| crystal | space group | case | functional | remark | result |
|---|---|---|---|---|---|
| interstitial C at the asymmetric 52.2° grain boundary (3 -4 0)/(2 -11 10) (Σ75) in fcc Cu | - | site ranked 64 of 70 from the most stable by a learned potential, 1.04 solute atoms per nm² | DFT (PBEsol) | not checked against measurements; may depend on the cell's size | segregation energy E_seg, referenced to the lowest-energy site in bulk Cu (negative means segregation is favorable) -0.28 eV |
| quartz (silica) | P3221 | As on the Si site complexed with interstitial H (As_Si–H_i), total spin moment of 1 μB in the +1 charge state and 0 μB in the 0 charge state, with a metastable structure in the +1 charge state | HSE06 hybrid DFT | it has rearranged away from the named sites; one charge is never the lowest (negative U) | offset ΔQ of the potential energy curve minima for charge states +1 and 0 3.55 amu^½ Å; maximum ionic displacement between the +1 and 0 charge states 0.58 Å |